Q: What does r2SCAN+rVV10 give for tetragonal Co3NiSi8 in P4/mmm?
A: The density of states within about 0.4 eV of the Fermi level is 0.260 states/eV per atom.